Task: estimate the r2SCAN result for Sn_Si in TiSi2 (space group Fddd, No. 70) (rich conditions defined by equilibrium with the elemental solids or by vacancy formation energies falling to zero, other intermetallic or compound phases disregarded) (remark: not checked against measurements).
Answer: solution energy of Sn under Ti-rich conditions, relative to bulk Sn 0.50 eV and solution energy of Sn under Si-rich conditions, relative to bulk Sn 1.30 eV